V₅Al₄ [#139] by vdW-DF3-opt1 -> electronic density of states near the Fermi level (within about 0.4 eV) 0.696 states/eV per atom
zirconium monosulfide [#129], substitutional lithium impurity at the zirconium site, 6.25% Li-doped by r2SCAN -> electronic density of states near the Fermi level (within about 0.4 eV) 0.514 states/eV per atom
Sr₃AlO [#221], substitutional chlorine impurity at the oxygen site, on 1 of 8 sublattice sites by PBEsol -> electronic density of states near the Fermi level (within about 0.4 eV) 0.657 states/eV per atom
Mg₄Pt₂Ag [#166], neutral silver monovacancy, calculated in a cell of 28 atoms by PBEsol -> electronic density of states near the Fermi level (within about 0.4 eV) 0.331 states/eV per atom
La₂Cu₂Ga [#12], substitutional silver impurity at the copper site, on 1 of 14 sublattice sites by PBEsol -> electronic density of states near the Fermi level (within about 0.4 eV) 0.886 states/eV per atom
Ti₃Mo₂Si₃ [#38], substitutional tin impurity at the silicon site (site 4 of 4), 16.7% Sn-doped by SCAN+rVV10 -> electronic density of states near the Fermi level (within about 0.4 eV) 0.661 states/eV per atom
PdCuZnAl [P4mm] by HSE06 -> electronic density of states near the Fermi level (within about 0.4 eV) 0.224 states/eV per atom
CaRh₂GeP [#107], neutral phosphorus on the germanium site, calculated in a cell of 25 atoms by r2SCAN -> electronic density of states near the Fermi level (within about 0.4 eV) 0.495 states/eV per atom